Computed values

CsInI3 (space group R-3), -0.75% isotropic strain within the (0001) plane by DFT (PBEsol) → (0001) out-of-plane strain 0.932 %
Lu3O4Br (space group P4/mmm) by BLYP → heat of formation -3.30 eV per atom
carbon diselenide (CSe2) (space group Pbcn) by r²SCAN+rVV10 → m_h* (harmonic average over directions) 0.985 m_0
W3MoO12 (space group Pmm2) by r2SCAN meta-GGA → average volume per atom 14.0 Å³/atom
Co2Ga2Se5 (space group P-3m1), under an applied pressure of 4.5 GPa by optB88-vdW → near-E_F spin polarization 54.93 %, largest local magnetic moment (spin contribution) 0.959 μ_B
La3YSc2O6 (space group C2/m), +1% uniaxial strain along [001] by DFT (PBEsol) → electronic density of states near the Fermi level (within about 0.4 eV) 0.339 states/eV per atom, strain energy 0.825 meV atom⁻¹, longitudinal stress in uniaxial tension (+) or compression (−) 1.393 GPa
RhCu2Al3 (space group P-3m1) by LAK → average volume per atom 13.4 Å³/atom
Ta2CrZn (space group P4/mmm) by r2SCAN meta-GGA → K_0 198 GPa